an O vacancy in amorphous In-Zn oxide (In:Zn = 1:3), mean over sites / DFT-HSE06 (remark: a learned potential made the glass; probably too shallow; leaves out levels buried in the valence band, so may be too shallow; some of its traps are shallow in r2SCAN, and may ionise in a larger cell) / E_d − E_C (filled KS defect level), q = 0: -0.84 eV
O vacancy occupied by a single H atom in amorphous In-Ga-Zn-O (In:Ga:Zn = 4:1:1), site average / HISS (remark: a learned potential made the glass; not checked against measurements; leaves out levels buried in the valence band, so may be too shallow; some of its traps are shallow in r2SCAN, and may ionise in a larger cell) / E_d − E_C (filled KS defect level), q = -1: -1.22 eV
an O vacancy in amorphous In-Zn oxide (In:Zn = 1:2), mean over 9 sites with 2 In + 2 Zn around the O site / DFT-HSE06 (remark: a learned potential made the glass; probably too shallow; leaves out levels buried in the valence band; some of its traps are shallow in r2SCAN, and may ionise in a larger cell) / E_d − E_C (filled KS defect level), q = 0: -0.93 eV
O vacancy in amorphous In–Zn–O with a cation ratio In:Zn of 1:1, O coordination 2 In + 1 Zn, mean of 3 sites / DFT-HSE06 (remark: a learned potential made the glass; probably too shallow; leaves out levels buried in the valence band; some of its traps are shallow in r2SCAN, and may ionise in a larger cell) / E_d − E_C (filled KS defect level), q = 0: -1.09 eV
one H trapped in an O vacancy in amorphous In2O3, site average / HISS (remark: a learned potential made the glass; not checked against measurements; only 7 of 21 sites gave a value; leaves out levels buried in the valence band, so may be too shallow; some of its traps are shallow in r2SCAN, and may ionise in a larger cell) / E_d − E_C (filled KS defect level), q = -1: -0.80 eV
oxygen vacancy in 10:1:1 amorphous In-Ga-Zn oxide (In:Ga:Zn cation ratio), site average / HSE06 (relaxed in HSE06) (remark: a learned potential made the glass; probably too shallow; leaves out levels buried in the valence band, so may be too shallow; some of its traps are shallow in r2SCAN, and may ionise in a larger cell) / E_d − E_C (filled KS defect level), q = 0: -1.03 eV
V_O defect in amorphous InGaZnO4 generated with a cooling rate of 3 K/ps, site average / DD-PBE0 (remark: a learned potential made the glass; may be too deep; leaves out levels buried in the valence band, so may be too shallow; some of its traps are shallow in r2SCAN, and may ionise in a larger cell) / E_d − E_C (filled KS defect level), q = 0: -2.31 eV
oxygen vacancy in 3:2:1 amorphous In-Ga-Zn oxide (In:Ga:Zn cation ratio), O coordination 1 In + 2 Ga, mean of 3 sites / DFT-HSE06 (remark: a learned potential made the glass; probably too shallow; leaves out levels buried in the valence band; some of its traps are shallow in r2SCAN, and may ionise in a larger cell) / E_d − E_C (filled KS defect level), q = 0: -1.27 eV